Relaxed structures from a DFT study of these cases:
- WF6 adsorbed on a full inhibitor layer of acetic acid (bound by AcOH → C2H3O2* + ½ H2; 7.4 per nm²) on bare W(110)
- the reaction WF6 → WF5* + F* at a full inhibitor layer of acetic acid (bound by AcOH → C2H3O2* + ½ H2; 7.4 per nm²) on bare W(110)
- the reaction [C2H3O2]* + WF6 → F* + [C2H3O2]WF5* at a full inhibitor layer of acetic acid (bound by AcOH → C2H3O2* + ½ H2; 7.4 per nm²) on bare W(110)
- WF6 adsorbed on a full inhibitor layer of acetic acid (bound by AcOH → C2H3O2* + ½ H2; 7.4 per nm²), less one molecule per cell, on bare W(110)
- the reaction WF6 → WF5* + F* at a full inhibitor layer of acetic acid (bound by AcOH → C2H3O2* + ½ H2; 7.4 per nm²), less one molecule per cell, on bare W(110)
- the reaction [C2H3O2]* + WF6 → F* + [C2H3O2]WF5* at a full inhibitor layer of acetic acid (bound by AcOH → C2H3O2* + ½ H2; 7.4 per nm²), less one molecule per cell, on bare W(110)

They can include metastable forms and reference structures, such as a clean host or a free molecule. Learned potentials proposed many of the starting structures, and made any amorphous part.

A slab (C22F6H33O22W85), relaxed in r2SCAN+rVV10 with the first 42 atoms held:
168
Lattice="12.9382 0 0 -5.9863 11.47 0 0 0 27.5" pbc="T T F"
W 3.862 0.273 6
W 11.586 0.819 6
W 6.373 1.365 6
W 1.159 1.912 6
W 8.883 2.458 6
W 3.669 3.004 6
W -1.545 3.55 6
W 6.179 4.096 6
W 0.965 4.643 6
W 8.69 5.189 6
W 3.476 5.735 6
W -1.738 6.281 6
W 5.986 6.827 6
W 0.772 7.374 6
W 8.497 7.92 6
W 3.283 8.466 6
W -1.931 9.012 6
W 5.793 9.558 6
W 0.579 10.104 6
W -4.635 10.651 6
W 3.09 11.197 6
W 0 0 8.235
W 7.724 0.546 8.235
W 2.51 1.092 8.235
W 10.235 1.639 8.235
W 5.021 2.185 8.235
W -0.193 2.731 8.235
W 7.531 3.277 8.235
W 2.317 3.823 8.235
W 10.042 4.37 8.235
W 4.828 4.916 8.235
W -0.386 5.462 8.235
W 7.338 6.008 8.235
W 2.124 6.554 8.235
W -3.09 7.101 8.235
W 4.635 7.647 8.235
W -0.579 8.193 8.235
W 7.145 8.739 8.235
W 1.931 9.285 8.235
W -3.283 9.832 8.235
W 4.441 10.378 8.235
W -0.772 10.924 8.235
W 11.589 0.811 10.448
W -1.555 3.553 10.441
W 3.87 0.266 10.485
W 6.365 1.357 10.481
W 1.162 1.915 10.452
W 8.879 2.45 10.456
W 3.673 3.01 10.46
W 6.17 4.092 10.47
W 0.974 4.64 10.452
W 8.681 5.195 10.453
W 3.483 5.732 10.46
W -1.734 6.291 10.45
W 5.977 6.824 10.469
W 0.773 7.379 10.478
W 8.503 7.923 10.461
W 3.277 8.466 10.466
W -1.923 9.019 10.47
W 5.798 9.559 10.467
W 0.575 10.114 10.489
W -4.621 10.651 10.463
W 3.084 11.191 10.452
W 12.911 0.021 12.645
W 10.22 1.668 12.637
W -0.205 2.726 12.626
W 7.513 3.282 12.645
W 10.037 4.373 12.634
W -0.395 5.455 12.618
W 7.759 0.516 12.746
W 2.527 1.099 12.66
W 5.017 2.161 12.68
W 2.293 3.837 12.676
W 7.355 5.984 12.653
W 2.138 6.547 12.667
W -3.1 7.126 12.66
W 4.66 7.653 12.668
W -0.579 8.169 12.707
W 7.144 8.76 12.659
W 1.966 9.264 12.69
W -3.307 9.848 12.697
W 4.438 10.394 12.66
W 4.808 4.925 12.77
W -0.735 10.88 12.763
F 7.829 0.53 14.646
O 12.67 0.021 14.707
O 2.415 0.911 14.721
O 10.187 1.953 14.7
O 5.287 2.216 14.724
O -0.087 2.829 14.686
O 7.306 3.149 14.682
O 1.956 3.694 14.715
O 9.964 4.162 14.699
O 4.798 4.964 14.722
O -0.421 5.559 14.663
O 7.634 6.059 14.689
O 2.229 6.777 14.73
O -3.291 6.988 14.719
O 4.879 7.849 14.742
O 6.936 8.683 14.719
O 2.034 8.994 14.742
O 4.621 10.669 14.718
O -0.612 7.763 14.782
O -3.477 10.161 14.757
O -0.534 10.821 14.892
C 6.326 2.642 15.312
C 10.007 3.049 15.306
C 0.923 3.27 15.31
C 8.628 6.517 15.318
C -0.614 6.619 15.327
C 2.246 7.895 15.336
C 5.891 8.315 15.346
C 5.599 11.218 15.309
C -3.633 11.275 15.339
C 4.857 5.022 16.031
H -2.111 9.163 16.092
C -0.443 10.503 16.09
H 3.628 3.301 16.335
O 5.713 5.643 16.635
C 11.458 0.131 16.744
H 2.874 4.848 16.653
H 11.679 1.193 16.817
C 6.449 2.525 16.778
C 9.813 3.055 16.786
C 0.86 3.285 16.804
C 3.794 4.281 16.773
C -0.866 6.425 16.79
C 8.625 6.533 16.809
C 2.533 7.904 16.793
C 5.859 8.489 16.826
C -1.375 9.567 16.773
C -3.92 11.337 16.803
H 1.184 0.485 16.944
O 0.509 10.965 16.879
H 7.327 1.918 16.957
H 9.013 3.747 17.036
H -1.092 5.376 16.96
H 3.274 7.142 17.029
H -0.08 2.857 17.14
H -1.7 7.035 17.118
H 2.881 8.885 17.092
H 5.007 9.106 17.103
H 4.469 11.4 17.108
H 5.577 2.054 17.222
H 9.572 2.065 17.159
H 1.691 2.727 17.23
H 6.621 3.502 17.229
H 0.938 4.308 17.171
H 9.422 5.887 17.174
H 7.668 6.196 17.19
H 8.845 7.546 17.152
H -0.77 8.778 17.199
H 6.781 8.953 17.165
H -4.087 10.347 17.217
H 2.893 0.351 17.33
H 10.723 3.407 17.28
H 5.733 7.52 17.302
H 0.002 6.697 17.391
H 1.631 7.694 17.367
H 6.196 11.072 17.359
H -1.833 10.073 17.622
H 4.064 4.22 17.826
F 2.807 10.558 18.404
F 0.569 9.144 18.845
W 1.009 10.967 18.78
F 7.632 1.24 18.932
F 5.226 0.053 19.104
F 1.215 10.775 20.622

A slab (C22F6H33O22W85), relaxed in r2SCAN+rVV10 with the first 42 atoms held:
168
Lattice="12.9382 0 0 -5.9863 11.47 0 0 0 27.5" pbc="T T F"
W 3.862 0.273 6
W 11.586 0.819 6
W 6.373 1.365 6
W 1.159 1.912 6
W 8.883 2.458 6
W 3.669 3.004 6
W -1.545 3.55 6
W 6.179 4.096 6
W 0.965 4.643 6
W 8.69 5.189 6
W 3.476 5.735 6
W -1.738 6.281 6
W 5.986 6.827 6
W 0.772 7.374 6
W 8.497 7.92 6
W 3.283 8.466 6
W -1.931 9.012 6
W 5.793 9.558 6
W 0.579 10.104 6
W -4.635 10.651 6
W 3.09 11.197 6
W 0 0 8.235
W 7.724 0.546 8.235
W 2.51 1.092 8.235
W 10.235 1.639 8.235
W 5.021 2.185 8.235
W -0.193 2.731 8.235
W 7.531 3.277 8.235
W 2.317 3.823 8.235
W 10.042 4.37 8.235
W 4.828 4.916 8.235
W -0.386 5.462 8.235
W 7.338 6.008 8.235
W 2.124 6.554 8.235
W -3.09 7.101 8.235
W 4.635 7.647 8.235
W -0.579 8.193 8.235
W 7.145 8.739 8.235
W 1.931 9.285 8.235
W -3.283 9.832 8.235
W 4.441 10.378 8.235
W -0.772 10.924 8.235
W 11.589 0.812 10.449
W -1.555 3.553 10.44
W 3.87 0.266 10.485
W 6.366 1.357 10.482
W 1.162 1.914 10.452
W 8.879 2.45 10.455
W 3.673 3.009 10.46
W 6.171 4.091 10.471
W 0.973 4.639 10.45
W 8.68 5.195 10.451
W 3.484 5.731 10.457
W -1.734 6.291 10.451
W 5.977 6.824 10.469
W 0.772 7.379 10.476
W 8.502 7.924 10.461
W 3.277 8.466 10.466
W -1.924 9.02 10.471
W 5.798 9.559 10.468
W 0.576 10.114 10.491
W -4.622 10.651 10.464
W 3.084 11.191 10.453
W 12.911 0.022 12.647
W 10.221 1.671 12.638
W -0.205 2.729 12.626
W 7.513 3.283 12.647
W 10.036 4.375 12.63
W -0.398 5.458 12.621
W 7.764 0.516 12.744
W 2.528 1.099 12.66
W 5.02 2.159 12.681
W 2.293 3.834 12.674
W 7.354 5.985 12.653
W 2.138 6.542 12.654
W -3.102 7.128 12.66
W 4.657 7.653 12.668
W -0.581 8.172 12.706
W 7.141 8.761 12.663
W 1.97 9.26 12.696
W -3.306 9.848 12.698
W 4.437 10.394 12.662
W 4.808 4.924 12.769
W -0.729 10.879 12.766
F 7.844 0.54 14.644
O 12.667 0.025 14.709
O 2.413 0.91 14.721
O 10.194 1.965 14.7
O 5.292 2.209 14.725
O -0.086 2.835 14.686
O 7.307 3.151 14.685
O 1.958 3.693 14.714
O 9.967 4.173 14.689
O 4.798 4.965 14.719
O -0.431 5.573 14.668
O 7.632 6.061 14.69
O 2.214 6.743 14.706
O -3.294 6.992 14.718
O 4.865 7.843 14.741
O 6.92 8.682 14.726
O 4.618 10.674 14.719
O -0.624 7.778 14.784
O 2.02 8.962 14.753
O -3.472 10.16 14.762
O -0.499 10.806 14.892
C 6.329 2.638 15.314
C 10.016 3.064 15.302
C 0.925 3.272 15.309
C 8.625 6.523 15.318
C -0.622 6.634 15.331
C 2.18 7.847 15.335
C 5.874 8.311 15.348
C 5.594 11.225 15.309
C -3.633 11.275 15.34
C 4.861 5.019 16.029
C -0.382 10.499 16.092
H -2.113 9.246 16.155
H 3.672 3.268 16.333
H 2.878 4.794 16.629
O 5.709 5.649 16.633
C 11.45 0.143 16.743
H 11.683 1.203 16.816
C 6.445 2.526 16.783
C 9.842 3.086 16.782
C 0.863 3.287 16.804
C 3.811 4.255 16.767
C -0.858 6.455 16.797
C 8.619 6.551 16.808
C 2.33 7.81 16.809
C 5.827 8.491 16.828
C -1.35 9.633 16.818
O 0.621 10.909 16.844
C -3.931 11.342 16.802
H 1.156 0.468 16.93
H 7.342 1.952 16.973
H 9.03 3.766 17.031
H -1.076 5.408 16.985
H -0.071 2.847 17.141
H -1.693 7.064 17.123
H 8.838 7.567 17.142
H 3.216 8.369 17.092
H 5.016 9.172 17.082
H 4.456 11.424 17.102
H 5.585 2.03 17.221
H 9.623 2.1 17.174
H 1.702 2.741 17.23
H 6.583 3.51 17.232
H 0.926 4.312 17.17
H 9.416 5.909 17.181
H 7.661 6.218 17.19
H 2.418 6.788 17.166
H 6.769 8.899 17.186
H -4.075 10.352 17.226
H 2.865 0.385 17.327
H 10.75 3.466 17.258
H 5.626 7.536 17.306
H 1.491 8.306 17.288
H -0.79 8.826 17.27
H 0.017 6.744 17.382
H 6.178 11.076 17.365
H -1.773 10.193 17.651
H 4.07 4.208 17.822
F 2.891 10.246 18.355
F 8.087 1.127 18.675
W 1.194 10.969 18.723
F 0.489 9.247 18.975
F 5.513 0.305 19.061
F 1.464 10.924 20.567

A slab (C22F6H33O22W85, net moment 0.9 μB), relaxed in r2SCAN+rVV10 with the first 42 atoms held:
168
Lattice="12.9382 0 0 -5.9863 11.47 0 0 0 27.5" pbc="T T F"
W 3.862 0.273 6
W 11.586 0.819 6
W 6.373 1.365 6
W 1.159 1.912 6
W 8.883 2.458 6
W 3.669 3.004 6
W -1.545 3.55 6
W 6.179 4.096 6
W 0.965 4.643 6
W 8.69 5.189 6
W 3.476 5.735 6
W -1.738 6.281 6
W 5.986 6.827 6
W 0.772 7.374 6
W 8.497 7.92 6
W 3.283 8.466 6
W -1.931 9.012 6
W 5.793 9.558 6
W 0.579 10.104 6
W -4.635 10.651 6
W 3.09 11.197 6
W 0 0 8.235
W 7.724 0.546 8.235
W 2.51 1.092 8.235
W 10.235 1.639 8.235
W 5.021 2.185 8.235
W -0.193 2.731 8.235
W 7.531 3.277 8.235
W 2.317 3.823 8.235
W 10.042 4.37 8.235
W 4.828 4.916 8.235
W -0.386 5.462 8.235
W 7.338 6.008 8.235
W 2.124 6.554 8.235
W -3.09 7.101 8.235
W 4.635 7.647 8.235
W -0.579 8.193 8.235
W 7.145 8.739 8.235
W 1.931 9.285 8.235
W -3.283 9.832 8.235
W 4.441 10.378 8.235
W -0.772 10.924 8.235
W 11.59 0.811 10.448
W -1.554 3.553 10.441
W 3.87 0.266 10.485
W 6.364 1.356 10.482
W 1.162 1.915 10.452
W 8.879 2.45 10.456
W 3.672 3.01 10.46
W 6.17 4.092 10.471
W 0.973 4.639 10.452
W 8.681 5.195 10.452
W 3.482 5.732 10.46
W -1.734 6.291 10.45
W 5.977 6.824 10.469
W 0.773 7.379 10.478
W 8.503 7.923 10.461
W 3.277 8.466 10.465
W -1.923 9.02 10.471
W 5.798 9.559 10.467
W 0.575 10.115 10.488
W -4.621 10.651 10.463
W 3.084 11.189 10.451
W 12.912 0.022 12.645
W 10.22 1.668 12.635
W -0.205 2.727 12.627
W 7.513 3.283 12.647
W 10.037 4.374 12.634
W -0.396 5.456 12.62
W 7.761 0.513 12.744
W 2.527 1.099 12.662
W 5.017 2.16 12.68
W 2.292 3.836 12.676
W 7.354 5.984 12.653
W 2.137 6.547 12.667
W -3.101 7.125 12.66
W 4.659 7.653 12.669
W -0.578 8.171 12.706
W 7.144 8.761 12.66
W 1.966 9.263 12.69
W -3.305 9.849 12.697
W 4.439 10.394 12.661
W 4.807 4.925 12.771
W -0.731 10.879 12.777
F 7.843 0.538 14.639
O 12.672 0.022 14.704
O 2.415 0.907 14.72
O 10.191 1.954 14.695
O 5.286 2.217 14.723
O -0.087 2.832 14.685
O 7.305 3.147 14.682
O 1.957 3.692 14.714
O 9.963 4.162 14.696
O 4.794 4.964 14.719
O -0.422 5.564 14.664
O 7.633 6.059 14.688
O 2.228 6.776 14.727
O -3.293 6.987 14.717
O 4.876 7.85 14.74
O 6.933 8.682 14.719
O 2.034 8.992 14.737
O 4.623 10.672 14.716
O -0.616 7.767 14.777
O -3.476 10.158 14.755
O -0.542 10.829 14.879
C 6.324 2.642 15.314
C 10.005 3.048 15.304
C 0.923 3.27 15.31
C 8.627 6.516 15.318
C -0.617 6.625 15.327
C 2.243 7.894 15.335
C 5.887 8.317 15.346
C 5.6 11.221 15.308
C -3.628 11.271 15.339
C 4.853 5.029 16.03
H -2.093 9.196 16.111
C -0.407 10.521 16.089
H 3.631 3.305 16.341
O 5.708 5.656 16.627
C 11.462 0.136 16.741
H 2.869 4.851 16.65
H 11.683 1.199 16.811
C 6.44 2.536 16.782
C 9.815 3.054 16.783
C 0.858 3.286 16.804
C 3.792 4.288 16.774
C -0.867 6.438 16.789
C 8.624 6.535 16.808
C 2.52 7.907 16.792
C 5.852 8.496 16.825
C -1.345 9.595 16.782
O 0.548 10.986 16.832
C -3.908 11.334 16.804
H 1.193 0.478 16.949
H 7.32 1.936 16.974
H 9.014 3.745 17.035
H -1.109 5.393 16.963
H 3.215 7.11 17.048
H -0.08 2.855 17.14
H -1.687 7.063 17.122
H 8.844 7.549 17.149
H 2.916 8.874 17.079
H 5.005 9.122 17.097
H 4.475 11.405 17.111
H 5.57 2.062 17.225
H 9.574 2.065 17.158
H 1.691 2.732 17.231
H 6.606 3.517 17.225
H 0.932 4.31 17.17
H 9.423 5.892 17.174
H 7.668 6.198 17.191
H -0.742 8.804 17.204
H 6.777 8.952 17.166
H -4.066 10.343 17.221
H 2.906 0.352 17.324
H 10.724 3.408 17.276
H 5.713 7.531 17.305
H 0.01 6.696 17.385
H 1.602 7.767 17.362
H 6.203 11.08 17.355
H -1.785 10.108 17.635
H 4.061 4.234 17.827
F 2.867 10.521 18.384
F 0.582 9.166 18.849
W 1.079 10.983 18.785
F 7.781 1.24 18.874
F 5.293 0.084 19.089
F 1.272 10.823 20.638

A slab (C20F6H30O20W85), relaxed in r2SCAN+rVV10 with the first 42 atoms held:
161
Lattice="12.9382 0 0 -5.9863 11.47 0 0 0 27.5" pbc="T T F"
W 3.862 0.273 6
W 11.586 0.819 6
W 6.373 1.365 6
W 1.159 1.912 6
W 8.883 2.458 6
W 3.669 3.004 6
W -1.545 3.55 6
W 6.179 4.096 6
W 0.965 4.643 6
W 8.69 5.189 6
W 3.476 5.735 6
W -1.738 6.281 6
W 5.986 6.827 6
W 0.772 7.374 6
W 8.497 7.92 6
W 3.283 8.466 6
W -1.931 9.012 6
W 5.793 9.558 6
W 0.579 10.104 6
W -4.635 10.651 6
W 3.09 11.197 6
W 0 0 8.235
W 7.724 0.546 8.235
W 2.51 1.092 8.235
W 10.235 1.639 8.235
W 5.021 2.185 8.235
W -0.193 2.731 8.235
W 7.531 3.277 8.235
W 2.317 3.823 8.235
W 10.042 4.37 8.235
W 4.828 4.916 8.235
W -0.386 5.462 8.235
W 7.338 6.008 8.235
W 2.124 6.554 8.235
W -3.09 7.101 8.235
W 4.635 7.647 8.235
W -0.579 8.193 8.235
W 7.145 8.739 8.235
W 1.931 9.285 8.235
W -3.283 9.832 8.235
W 4.441 10.378 8.235
W -0.772 10.924 8.235
W 3.858 0.273 10.468
W 11.592 0.816 10.468
W 6.374 1.365 10.484
W 1.156 1.919 10.471
W 8.887 2.456 10.465
W 3.67 3.005 10.459
W -1.553 3.547 10.466
W 6.179 4.088 10.466
W 0.967 4.639 10.467
W 8.683 5.189 10.462
W 3.477 5.735 10.467
W -1.736 6.283 10.464
W 5.973 6.811 10.45
W 0.772 7.37 10.48
W 8.495 7.922 10.458
W 3.278 8.465 10.463
W -1.928 9.014 10.453
W 5.799 9.561 10.463
W 0.578 10.109 10.464
W -4.619 10.672 10.453
W 3.093 11.194 10.456
W 7.155 8.749 12.534
W 12.932 0 12.682
W 7.735 0.534 12.688
W 2.528 1.078 12.68
W 10.219 1.646 12.677
W 5.013 2.2 12.689
W -0.18 2.723 12.679
W 7.511 3.294 12.674
W 2.315 3.838 12.689
W 10.035 4.359 12.675
W 4.811 4.937 12.683
W -0.414 5.467 12.667
W 7.344 6.012 12.659
W 2.116 6.551 12.678
W -3.109 7.114 12.656
W 4.677 7.652 12.664
W -0.591 8.191 12.683
W 1.958 9.268 12.666
W -3.292 9.831 12.688
W 4.45 10.367 12.683
W -0.757 10.9 12.665
O 2.516 0.82 14.748
O 10.244 1.897 14.735
O 7.3 3.222 14.733
O 2.103 3.701 14.745
O 9.989 4.108 14.747
O 4.885 5.231 14.743
O -0.469 5.68 14.732
O 7.53 6.302 14.748
O -3.299 7.006 14.73
O 1.966 9.034 14.725
O 4.634 10.501 14.738
O -0.554 10.967 14.717
O 7.494 0.333 14.758
O 5.236 2.389 14.76
O 0.043 2.851 14.751
O 2.141 6.816 14.761
O 4.792 7.458 14.755
O -0.667 7.899 14.756
O -3.29 10.069 14.756
O 6.73 11.247 14.759
C 10.097 2.997 15.35
C 8.57 6.721 15.341
C -0.653 6.775 15.343
C 2.096 7.941 15.35
C 0.498 11.306 15.342
C 6.252 2.862 15.352
C 1.083 3.259 15.352
C 4.88 6.342 15.352
C 5.665 10.889 15.357
C -3.356 11.183 15.357
C 6.255 3.002 16.836
C 10.068 2.968 16.839
C 1.099 3.227 16.844
C 4.995 6.316 16.841
C -0.867 6.705 16.82
C 8.508 6.945 16.818
C 2.209 8.01 16.836
C 5.645 10.891 16.847
C 0.507 11.098 16.818
C -3.319 11.192 16.849
H -1.663 5.987 17.02
H 0.083 10.116 17.026
H 6.637 3.987 17.098
H 5.97 5.912 17.106
H 7.623 7.538 17.055
H 3.03 8.677 17.1
H 12.079 0.336 17.233
H 3.076 0.663 17.211
H 9.646 2.031 17.193
H 0.704 2.275 17.201
H 5.256 2.865 17.245
H 11.093 3.034 17.215
H 2.108 3.381 17.217
H 9.501 3.809 17.232
H 0.448 4.018 17.224
H -3.541 7.463 17.163
H -1.128 7.68 17.224
H 6.239 10.049 17.218
H -2.733 10.351 17.214
H 4.629 10.792 17.218
H -4.34 11.093 17.228
H 1.51 11.178 17.227
H 5.844 0.359 17.301
H 6.939 2.277 17.279
H 4.243 5.644 17.257
H 8.413 5.991 17.343
H 0.035 6.338 17.311
H 2.364 7.025 17.266
H 4.89 7.311 17.264
H 1.309 8.454 17.257
F 3.087 10.432 18.959
F 8.121 1.408 19.116
F 10.687 0.981 19.461
W 9.132 0.316 20.27
F 1.571 11.119 20.996
F 4.171 10.682 21.355
F 9.184 1.682 21.525

A slab (C20F6H30O20W85), relaxed in r2SCAN+rVV10 with the first 42 atoms held:
161
Lattice="12.9382 0 0 -5.9863 11.47 0 0 0 27.5" pbc="T T F"
W 3.862 0.273 6
W 11.586 0.819 6
W 6.373 1.365 6
W 1.159 1.912 6
W 8.883 2.458 6
W 3.669 3.004 6
W -1.545 3.55 6
W 6.179 4.096 6
W 0.965 4.643 6
W 8.69 5.189 6
W 3.476 5.735 6
W -1.738 6.281 6
W 5.986 6.827 6
W 0.772 7.374 6
W 8.497 7.92 6
W 3.283 8.466 6
W -1.931 9.012 6
W 5.793 9.558 6
W 0.579 10.104 6
W -4.635 10.651 6
W 3.09 11.197 6
W 0 0 8.235
W 7.724 0.546 8.235
W 2.51 1.092 8.235
W 10.235 1.639 8.235
W 5.021 2.185 8.235
W -0.193 2.731 8.235
W 7.531 3.277 8.235
W 2.317 3.823 8.235
W 10.042 4.37 8.235
W 4.828 4.916 8.235
W -0.386 5.462 8.235
W 7.338 6.008 8.235
W 2.124 6.554 8.235
W -3.09 7.101 8.235
W 4.635 7.647 8.235
W -0.579 8.193 8.235
W 7.145 8.739 8.235
W 1.931 9.285 8.235
W -3.283 9.832 8.235
W 4.441 10.378 8.235
W -0.772 10.924 8.235
W -1.929 9.014 10.45
W 3.857 0.276 10.464
W 11.59 0.816 10.468
W 6.377 1.364 10.485
W 1.156 1.92 10.469
W 8.887 2.454 10.468
W 3.67 3.007 10.459
W -1.553 3.547 10.466
W 6.179 4.087 10.467
W 0.965 4.641 10.469
W 8.683 5.189 10.461
W 3.476 5.735 10.469
W -1.736 6.283 10.463
W 5.973 6.811 10.45
W 0.772 7.37 10.48
W 8.496 7.921 10.457
W 3.28 8.465 10.464
W 5.797 9.562 10.464
W 0.579 10.109 10.462
W -4.62 10.672 10.452
W 3.092 11.194 10.459
W 7.158 8.745 12.531
W -0.002 0.003 12.675
W 7.732 0.533 12.698
W 2.528 1.079 12.678
W 10.216 1.639 12.687
W 5.014 2.201 12.688
W -0.18 2.722 12.676
W 7.513 3.29 12.677
W 2.315 3.839 12.691
W 10.036 4.358 12.67
W 4.813 4.936 12.683
W -0.413 5.469 12.669
W 7.347 6.01 12.659
W 2.117 6.553 12.681
W -3.109 7.114 12.659
W 4.679 7.649 12.666
W -0.593 8.19 12.68
W 1.959 9.27 12.665
W -3.292 9.83 12.683
W 4.453 10.369 12.691
W -0.762 10.902 12.651
O 2.518 0.821 14.74
O 10.268 1.905 14.742
O 0.037 2.856 14.742
O 7.303 3.218 14.738
O 10.014 4.117 14.737
O 4.887 5.222 14.741
O -0.462 5.69 14.733
O 7.539 6.276 14.749
O -3.294 6.989 14.734
O 1.97 9.042 14.722
O -0.591 10.962 14.693
O 6.779 11.181 14.743
O 7.459 0.32 14.77
O 5.239 2.383 14.763
O 2.096 3.705 14.751
O 2.149 6.825 14.771
O 4.804 7.45 14.761
O -0.659 7.909 14.753
O -3.292 10.069 14.753
O 4.684 10.431 14.752
C 10.161 3.013 15.348
C 8.587 6.667 15.346
C -0.632 6.788 15.343
C 5.761 10.713 15.348
C 0.454 11.29 15.336
C 6.258 2.851 15.355
C 1.071 3.269 15.352
C 4.887 6.331 15.354
C 2.108 7.955 15.352
C -3.351 11.185 15.351
C 6.266 2.968 16.844
C 10.186 3.011 16.836
C 1.062 3.232 16.843
C 4.998 6.293 16.842
C -0.804 6.727 16.826
C 8.554 6.789 16.836
C 2.239 8.043 16.837
C 5.901 10.416 16.803
C 0.421 11.055 16.805
C -3.295 11.21 16.842
H 6.771 9.77 16.942
H -0.023 10.075 16.978
H 6.72 3.915 17.128
H 5.946 5.83 17.108
H -1.612 6.032 17.052
H 7.64 7.296 17.145
H 3.061 8.72 17.075
H 3.228 0.627 17.176
H 0.816 2.224 17.18
H 10.931 2.306 17.201
H 9.218 2.671 17.209
H 5.26 2.891 17.249
H 2.027 3.534 17.242
H 0.278 3.895 17.215
H 10.384 4.008 17.221
H -3.52 7.341 17.193
H -1.029 7.708 17.237
H 5.012 9.934 17.19
H -2.82 10.308 17.221
H 1.411 11.116 17.238
H -4.312 11.267 17.238
H 5.749 0.312 17.284
H 6.893 2.182 17.271
H 4.208 5.662 17.25
H 8.548 5.793 17.286
H 0.102 6.334 17.289
H 2.407 7.068 17.283
H 4.946 7.289 17.273
H 1.342 8.49 17.264
H 6.079 11.335 17.365
F 9.369 0.147 17.801
F 11.102 1.123 19.504
F 8.554 1.884 19.571
W 9.455 0.243 19.678
F 4.354 10.063 19.687
F 1.827 10.821 19.763
F 9.546 0.36 21.526

A slab (C20F6H30O20W85, net moment 0.6 μB), relaxed in r2SCAN+rVV10 with the first 42 atoms held:
161
Lattice="12.9382 0 0 -5.9863 11.47 0 0 0 27.5" pbc="T T F"
W 3.862 0.273 6
W 11.586 0.819 6
W 6.373 1.365 6
W 1.159 1.912 6
W 8.883 2.458 6
W 3.669 3.004 6
W -1.545 3.55 6
W 6.179 4.096 6
W 0.965 4.643 6
W 8.69 5.189 6
W 3.476 5.735 6
W -1.738 6.281 6
W 5.986 6.827 6
W 0.772 7.374 6
W 8.497 7.92 6
W 3.283 8.466 6
W -1.931 9.012 6
W 5.793 9.558 6
W 0.579 10.104 6
W -4.635 10.651 6
W 3.09 11.197 6
W 0 0 8.235
W 7.724 0.546 8.235
W 2.51 1.092 8.235
W 10.235 1.639 8.235
W 5.021 2.185 8.235
W -0.193 2.731 8.235
W 7.531 3.277 8.235
W 2.317 3.823 8.235
W 10.042 4.37 8.235
W 4.828 4.916 8.235
W -0.386 5.462 8.235
W 7.338 6.008 8.235
W 2.124 6.554 8.235
W -3.09 7.101 8.235
W 4.635 7.647 8.235
W -0.579 8.193 8.235
W 7.145 8.739 8.235
W 1.931 9.285 8.235
W -3.283 9.832 8.235
W 4.441 10.378 8.235
W -0.772 10.924 8.235
W 3.858 0.273 10.468
W 11.591 0.816 10.468
W 6.375 1.365 10.484
W 1.156 1.919 10.47
W 8.887 2.456 10.466
W 3.67 3.005 10.458
W -1.553 3.548 10.467
W 6.179 4.088 10.467
W 0.967 4.639 10.467
W 8.683 5.189 10.462
W 3.477 5.734 10.467
W -1.736 6.283 10.464
W 5.973 6.811 10.45
W 0.771 7.37 10.48
W 8.495 7.922 10.458
W 3.278 8.465 10.463
W -1.928 9.014 10.453
W 5.799 9.562 10.463
W 0.578 10.109 10.465
W -4.619 10.671 10.453
W 3.093 11.194 10.455
W 7.155 8.749 12.534
W 12.933 0 12.681
W 7.736 0.534 12.689
W 2.528 1.078 12.679
W 10.22 1.645 12.678
W 5.013 2.2 12.689
W -0.179 2.723 12.679
W 7.511 3.293 12.676
W 2.316 3.838 12.689
W 10.035 4.358 12.675
W 4.811 4.937 12.683
W -0.415 5.467 12.668
W 7.344 6.011 12.658
W 2.115 6.551 12.677
W -3.11 7.113 12.657
W 4.676 7.653 12.663
W -0.592 8.191 12.684
W 1.958 9.269 12.666
W -3.291 9.831 12.688
W 4.451 10.368 12.683
W -0.756 10.9 12.666
O 2.516 0.822 14.745
O 10.25 1.897 14.733
O 0.044 2.851 14.748
O 7.297 3.221 14.733
O 2.102 3.702 14.744
O 9.99 4.107 14.746
O 4.883 5.233 14.742
O -0.47 5.68 14.73
O 7.53 6.3 14.746
O -3.3 7.002 14.73
O 1.966 9.033 14.723
O 4.638 10.497 14.737
O -0.553 10.967 14.716
O 7.495 0.334 14.756
O 5.233 2.389 14.757
O 2.141 6.816 14.759
O 4.792 7.46 14.753
O -0.667 7.898 14.756
O -3.288 10.071 14.755
O 6.736 11.237 14.755
C 10.102 2.997 15.349
C 8.571 6.713 15.341
C -0.652 6.774 15.343
C 2.096 7.94 15.349
C 0.5 11.305 15.342
C 6.248 2.862 15.353
C 1.083 3.261 15.351
C 4.878 6.344 15.351
C 5.674 10.875 15.357
C -3.353 11.186 15.356
C 6.245 3.003 16.836
C 10.074 2.962 16.837
C 1.095 3.226 16.843
C 4.993 6.321 16.839
C -0.861 6.702 16.82
C 8.509 6.926 16.82
C 2.205 8.009 16.834
C 5.666 10.859 16.846
C 0.512 11.094 16.816
C -3.312 11.197 16.847
H -1.651 5.977 17.023
H 0.066 10.123 17.027
H 6.6 3.999 17.096
H 5.976 5.937 17.104
H 7.643 7.546 17.057
H 3.022 8.679 17.102
H 12.052 0.325 17.237
H 3.105 0.66 17.204
H 9.535 2.082 17.184
H 0.746 2.254 17.193
H 5.25 2.842 17.243
H 11.098 2.882 17.212
H 2.095 3.426 17.221
H 9.62 3.864 17.243
H 0.404 3.98 17.224
H -3.527 7.412 17.176
H -1.126 7.675 17.227
H 6.313 10.051 17.201
H -2.744 10.345 17.214
H 4.662 10.703 17.228
H -4.334 11.124 17.23
H 1.518 11.152 17.221
H 5.87 0.371 17.305
H 6.948 2.3 17.283
H 4.256 5.634 17.256
H 8.378 5.971 17.335
H 0.046 6.34 17.307
H 2.361 7.025 17.266
H 4.871 7.313 17.263
H 1.304 8.453 17.254
F 3.106 10.404 18.88
F 8.121 1.423 19.046
F 10.717 0.985 19.425
W 9.14 0.309 20.188
F 1.551 11.107 20.846
F 4.195 10.661 21.251
F 9.183 1.695 21.433
